Calculated properties

Within rev-vdW-DF2, the reaction Ir(cod)(Cp)* → Ir(Cp)* + cod* on Ir(211) precovered with 5.5 H per nm² (1.82 nm² cell, cod: 1,5-cyclooctadiene) (remark: the barrier may be far too high, as the path may not begin at the reactant's lowest pose; DFT didn't follow the whole path) is found to have a Ir-C distance in the transition state (breaking bond) of 3.22 Å, a magnitude of the transition state's imaginary frequency (rigid slab) of 61 cm-1, a net Bader charge on the adsorbate in the transition state of 0.49 e and a zero-point correction to the forward barrier of -0.03 eV.
Within r2SCAN on HSE06 geometries, the Si–C complex (Si_C–Cᵢ) in 4H-SiC (4H polytype, charge +1, spin 1/2, on the quasi-cubic site of C, about Cs symmetry, nucleus: Si with 4 C at 1.85 to 1.88 Å, 2.76 Å from the atom with the most spin, mean of 2 alike) (remark: this charge is never the stable one) is found to have a net spin on the atom (in its Voronoi cell) of 0.040 electrons.
Within HSE06, Co on Al's site in wurtzite AlN [P63mc] (charge -2, spin 1, about C1 symmetry, nucleus: Co with 4 N at 2.06 to 2.14 Å, part of the defect and with the most spin) is found to have a net spin on the atom (in its Voronoi cell) of 1.943 electrons, a net s spin on the atom (in its PAW sphere) of 0.010 electrons, a net p spin on the atom (in its PAW sphere) of 0.031 electrons and a net d spin on the atom (in its PAW sphere) of 1.872 electrons.
Within HSE06 on r2SCAN geometries, an O atom (bonded to 3 In and 1 Ga; 3.99 Å from the defect) at interstitial H (charge +1; as a hydroxyl; nearest metals Ga at 2.5 Å, In at 2.5 Å, Ga at 2.7 Å, In at 2.7 Å and Ga at 3.0 Å) in non-crystalline In-Ga oxide of metal composition In:Ga = 3:1 (remark: such values missed their lab check; a learned potential made the glass; includes a lasting rearrangement of the glass) is found to have a quadrupole coupling C_Q of ¹⁷O of 2.47 MHz.
gas-phase electron-impact loss of the hmds ligand as a rearranged cation from GaH₂(hmds), leaving neutral GaH₂ with 2 e⁻ in the final state (hmds: bis(trimethylsilyl)amido) was studied in r2SCAN-D4//ωB97X-D3(BJ) (remark: not checked against measurements), where its thermochemical threshold energy at 0 K equals 9.64 eV.
The etch step CHF3(g) → CHF2 (on 1 O and 1 Ti) + F (on 1 Ti) (CHF3 breaking its C-F bond) on adsorbate-free, TiO₂-terminated (001) slab of tetragonal SrTiO₃ (periodic surface cell, 1.21 nm² in area) was studied in transition-state theory on rev-vdW-DF2//r2SCAN+rVV10 (remark: not checked against measurements), where its log10 of the rate of crossing the barrier in s⁻¹ (from the gas at 1 Torr, per free site, 25 °C) equals -13.4, its log10 of the rate of crossing the barrier in s⁻¹ (from the gas at 1 Torr, per free site, 250 °C) equals -7.1, its log10 of the rate of crossing the barrier in s⁻¹ (from the gas at 1 Torr, per free site, 600 °C) equals -3.6, its log10 of the rate constant of crossing the barrier in s⁻¹ (from the adsorbed state, 25 °C) equals -9.0, its log10 of the rate constant of crossing the barrier in s⁻¹ (from the adsorbed state, 250 °C) equals 0.1 and its log10 of the rate constant of crossing the barrier in s⁻¹ (from the adsorbed state, 600 °C) equals 5.0.
Within DD-PBE0 on HSE06 geometries, Hf on Zr's site next to Ta on Zr's site in monoclinic ZrO2 [P21/c] (charge 0, spin 1/2, about C1 symmetry, nucleus: Zr with 7 O at 2.05 to 2.29 Å, 3.44 Å from the atom with the most spin) (remark: not checked against measurements) is found to have a quadrupole coupling eQVzz/h of ⁹¹Zr of -22.4 MHz.
Ga diffusing by the vacancy mechanism in tungsten silicide WSi₂ [I4/mmm] (substituting for Si, as a complex with a vacant Si site) was studied in PBEsol on r2SCAN geometries (remark: not checked against measurements; may not be converged with the cell's size), where its solute-vacancy binding energy (positive if they attract) equals -0.14 eV.